Relaxed structures from a DFT study of La on Hf's site next to W on Hf's site in HfO2 (P21/c)

They can include metastable forms, forms that only their symmetry keeps from distorting, and reference structures, such as a clean host or a free molecule. Many lattices were held, and may come from another functional. Learned potentials proposed many of the starting structures, and made any amorphous part.

A supercell with the defect (46 Hf, 1 La, 96 O and 1 W atoms, charge -1, net moment 2 μB), relaxed in HSE06:
144
Lattice="-4.2489 10.3633 -5.2169 4.2489 10.3633 5.2169 11.0918 -5.1816 -5.2374" pbc="T T T"
La 7.8 5.305 -8.973
O 6.095 6.581 -7.849
O 6.511 3.717 -7.672
O 6.685 9.045 -7.739
O 8.475 0.869 -7.047
O 3.334 6.021 -7.021
O 8.476 11.245 -7.043
O 8.622 6.065 -6.842
Hf 5.096 10.131 -6.766
Hf 5.071 4.962 -6.741
Hf 7.313 2.367 -6.303
Hf 7.324 7.529 -6.296
Hf 2.203 7.553 -6.316
O 8.996 -1.689 -6.023
O 3.898 3.455 -6.018
O 9.023 3.462 -6.025
O 3.921 8.623 -6.042
O -1.259 8.7 -5.953
O 9.017 8.67 -6.02
O 10.781 -3.847 -5.471
O 10.855 1.277 -5.355
O 10.845 11.573 -5.353
O 5.74 1.254 -5.337
O 0.642 6.421 -5.345
O 5.733 6.418 -5.302
O 10.861 6.45 -5.304
O 0.622 11.616 -5.321
O 5.715 11.605 -5.347
O 6.213 3.923 -5.094
O 1.108 9.095 -5.119
O 6.221 9.098 -5.126
O -2.157 12.29 -4.46
O 8.047 1.72 -4.41
O 2.927 6.919 -4.415
O 8.011 6.949 -4.367
O 2.922 12.094 -4.417
O 8.01 12.068 -4.443
Hf 9.751 2.827 -4.169
Hf 9.704 13.131 -4.163
Hf -0.438 13.205 -4.153
Hf 9.781 -2.383 -4.149
Hf 4.658 2.806 -4.14
Hf -0.41 7.936 -4.136
Hf 4.658 7.984 -4.148
Hf 9.759 7.986 -4.143
Hf 4.646 13.159 -4.149
Hf 6.877 0.21 -3.694
Hf 11.989 0.228 -3.714
Hf 1.778 5.388 -3.698
Hf 6.868 5.398 -3.696
Hf 11.97 5.417 -3.712
Hf 1.757 10.566 -3.678
Hf 6.862 10.56 -3.706
Hf 11.982 10.569 -3.719
Hf 6.869 15.758 -3.71
O 8.594 -0.878 -3.423
O 3.501 4.334 -3.439
O 8.58 4.321 -3.419
O 3.507 9.516 -3.441
O 8.588 9.5 -3.418
O 3.486 14.68 -3.427
O 8.579 14.684 -3.439
O -1.395 9.401 -3.232
O 10.408 11.637 -2.759
O 5.305 1.329 -2.722
O 10.408 1.337 -2.747
O 0.204 6.507 -2.722
O 5.309 6.529 -2.717
O 10.396 6.514 -2.725
O 0.181 11.689 -2.688
O 5.314 11.695 -2.739
O 5.302 16.883 -2.735
O 5.784 -1.337 -2.501
O 5.791 3.843 -2.502
O 0.677 3.864 -2.51
O 10.885 3.85 -2.539
O 0.836 9.028 -2.467
O 5.795 9.027 -2.51
O 10.898 9.013 -2.511
O 0.684 14.212 -2.493
O 5.785 14.201 -2.51
O 7.61 0.85 -1.808
O 2.492 0.868 -1.793
O 7.598 6.033 -1.787
O 2.514 6.055 -1.816
O 12.708 6.069 -1.844
O 7.615 11.231 -1.819
O 2.529 11.252 -1.82
O 2.521 16.421 -1.812
Hf 4.212 -0.216 -1.519
Hf -0.901 4.971 -1.52
Hf 4.245 4.985 -1.537
Hf 9.325 4.968 -1.539
W -0.813 10.139 -1.496
Hf 4.227 10.152 -1.541
Hf 9.338 10.151 -1.545
Hf -0.902 15.323 -1.528
Hf 4.224 15.317 -1.54
Hf 1.341 2.414 -1.105
Hf 6.444 2.367 -1.089
Hf 11.519 2.372 -1.12
Hf 1.347 7.559 -1.088
Hf 6.445 7.563 -1.086
Hf 11.552 7.563 -1.088
Hf 1.319 12.725 -1.078
Hf 6.445 12.734 -1.093
Hf 1.305 17.912 -1.093
O 3.095 3.486 -0.863
O 8.164 3.44 -0.826
O 13.164 3.498 -0.828
O 3.08 8.637 -0.808
O 8.162 8.641 -0.811
O 3.045 13.827 -0.811
O 4.879 6.449 -0.107
O 9.984 6.439 -0.122
O 4.883 11.619 -0.136
O 0.098 19.321 -0.035
O 5.386 3.945 0.1
O 10.446 3.925 0.094
O 0.233 3.959 0.098
O 0.238 9.138 0.079
O 5.374 9.116 0.097
O 10.463 9.11 0.106
O 0.251 14.268 0.118
O 5.361 14.282 0.104
O 2.067 6.932 0.809
O 7.183 6.912 0.802
O 12.293 6.906 0.795
O 2.085 12.075 0.793
O 7.187 12.081 0.802
O 2.062 17.273 0.801
Hf 3.798 7.997 1.075
Hf 8.902 7.99 1.076
Hf 3.79 13.171 1.071
Hf 6.017 5.404 1.527
Hf 6.006 10.58 1.518
O 2.652 4.377 1.782
O 2.6 9.498 1.791
O 7.723 9.483 1.823
O 2.615 14.668 1.81
O 4.453 6.527 2.497
O 4.455 11.701 2.45
O 4.926 9.037 2.683
Hf 3.322 10.142 3.663
